- ZnO(0001) contacted by MgLa: r2SCAN interface energy -8.42 J/m²